Computed values

We ran HSE06 + transition-state theory with a kT/h prefactor on a threefold-coordinated Si with a dangling bond and three Si neighbours near the interface of SiO2 with Si0.75Ge0.25(001) pseudomorphically strained to Si (0.8 Å into the Si0.75Ge0.25 from interface 2, total charge 0, reaction: Si-F → bare Si + F in a nearby bond) (remark: one path at one site in one model; the bonds that change differ from those named; the products have a lower arrangement; not checked against measurements) and found that its common logarithm of the reverse rate per second at 125 °C is 10.5 and its common logarithm of the reverse rate per second at 400 °C is 11.7. When the gas-phase ligand-exchange reaction ZrH2Cl2 + AlH3 → ZrH3Cl + AlH2Cl is calculated with ωB97M-V//ωB97X-D3(BJ) (remark: not checked against measurements), the enthalpy change from reactants to products at 298 K is 53.1 kJ/mol, the molar Gibbs energy change on reaction at 100 °C and a pressure of 1 bar is 49.7 kJ/mol, the molar Gibbs energy change on reaction at 200 °C and a pressure of 1 bar is 48.6 kJ/mol, the molar Gibbs energy change on reaction at 300 °C and a pressure of 1 bar is 47.4 kJ/mol and the molar Gibbs energy change on reaction at 400 °C and a pressure of 1 bar is 46.1 kJ/mol. When the reaction Si3H8* → SiH3SiH2* + SiH3* on Si-terminated IrSi(011) (axes b < a < c) precovered with 5.1 F per nm² (surface cell area 1.57 nm²) is calculated with harmonic transition-state theory on r²SCAN+rVV10//rev-vdW-DF2 (remark: the same calculation in rev-vdW-DF2 missed its lab check on clean surfaces' barriers; an adsorbed state may be short-lived; it may split as it lands; the surface itself rearranges; only an estimate, as no saddle converged; further bonds break past the saddle), the log10 of the rate constant of the forward reaction in s⁻¹ at 200 °C is 10.4, the log10 of the rate constant of the forward reaction in s⁻¹ at 300 °C is 10.6 and the log10 of the rate constant of the forward reaction in s⁻¹ at 400 °C is 10.7. We ran RPBE//rev-vdW-DF2 on CH3CHI on acac-precovered Ir(111) (3.1 acac/nm²) (1.61 nm² cell, acac: acetylacetonate) (remark: the same calculation in rev-vdW-DF2 missed its lab check on clean surfaces; the layer rearranges into a higher form than its reference, and a lower one may exist; the layer has a lower arrangement that the search missed; the search may have missed a lower arrangement of the layer) and found that its ΔEf (vs. CH4(g), HI(g), H2(g)) is 4.50 eV. We ran PBEsol + harmonic transition-state theory on rescaled r²SCAN geometries and vibrations on He_{i} migration in hexagonal Ti5Si3 (No. 193) (at 1 bar He, parallel to [001] (fastest direction), dilute-solution model ignoring compound formation) (remark: not checked against measurements) and found that its common logarithm of the permeability coefficient in atoms per metre per second at 100 °C is -17.0, its common logarithm of the permeability coefficient in atoms per metre per second at 400 °C is -1.8 and its common logarithm of the permeability coefficient in atoms per metre per second at 800 °C is 5.4. We ran r²SCAN with semicore states on an O atom (bonded to 1 Ga and 2 Zn at 1.81 to 2.01 Å) in amorphous In-Ga-Zn oxide (In:Ga:Zn = 5:1:3) (defect-free, quenched sample 6) (remark: such values missed their lab check; a learned potential made the glass) and found that its ¹⁷O quadrupole coupling C_Q (eQV_zz/h) is 3.15 MHz. We ran DFT (PBEsol) on the band of the bend of OH bonded to Si (mixed with the Si-O stretch of OH bonded to Si; the 3rd highest in wavenumber of 3 such; 2 modes per cell) at the reacting site before the step Sn-O-H* + HfCl4 → Sn-O-HfCl3* + HCl (earlier: SnCl4 binds at O-H and loses Cl as HCl, then H2O replaces the grafted group's Cl with OH, releasing HCl (three times)) on α-cristobalite SiO2(101) surface with 4.9 single silanol groups per nm² (cell area 1.6 nm²) (remark: not checked against measurements) and found that its out-of-plane IR intensity per cell is 60 km/mol. We ran finite-field PBEsol on those unreacted Si-H bonds that were held in place (7 per cell) around the step PH3(g) → PH2* + H* (at two bonded surface atoms (bare Ge and bare Ge)) on otherwise H-terminated Si(110) (cell area 1.3 nm²) (remark: not checked against measurements; the product may have lower forms; each bond is taken as a local mode) and found that its integrated molar absorption coefficient summed over their IR stretching bands (after the step, field normal to the surface) is 41 km/mol. We ran optB86b-vdW on r²SCAN geometries on vacancy-assisted Ag migration in cubic RhAl (No. 221) (replacing rhodium, with a rhodium-site vacancy as its partner) (remark: not checked against measurements) and found that its solute–vacancy binding enthalpy at 0 K (positive when the pair is bound) is 0.15 eV. We ran r²SCAN+rVV10 with PBEsol's Born charges and ε∞ on perovskite BaZrO3:Cd (1 Cd_Ba per 8 f.u.) (stress-free, space group Pm, pseudocubic axes a ≤ b ≤ c, single domain at 0 K and fixed strain) (remark: this method missed its lab check; the cell is polar, so this may be a frozen ferroelectric's response) and found that its lowest principal static dielectric constant is 35.1, its middle eigenvalue of the static dielectric tensor is 38.6 and its ε_static (largest eigenvalue) is 39.7. When a zero-bias junction of FE HfO2(001) (Pca2_1) with Ti-terminated TiN(111) on both sides (8 cation planes thick, rock-salt TiN strained to fit the film, abrupt single-domain model, polarization counted from cubic fluorite, with 1 O added for each outermost cation at its top interface, at the top electrode) is calculated with LDA on r²SCAN+rVV10 geometries (remark: the same calculation in r2SCAN+rVV10 missed its lab check; includes any change in the interface's bonding), the change in the interfacial barrier EC − EF on ferroelectric switching (P away from minus toward the electrode) is 0.59 eV. We ran LC-ωPBE-D3(BJ)/SMD//B3LYP-D4 on In-P bond breaking by acid hydrolysis (H3O⁺, aqueous) in the In(OH)2(H2O)-PH2 cluster model of InP (no extra explicit H2O, [etchant] = 1 M, hydrolytic pathway) (remark: this method missed its lab check; the change with temperature is unreliable; the metal has fewer neighbors than in many solids, so may react far more easily than its film; the metal may hold too few waters; with so few waters the barrier may be far off; ωB97M-V's barriers on metals are below measured ones) and found that its log10 of the pseudo-first-order Eyring rate constant per bond in s⁻¹ at 80 °C and 1 mol/L etchant is -1.9 and its log10 of the pseudo-first-order Eyring rate constant per bond in s⁻¹ at 160 °C and 1 mol/L etchant is 0.6.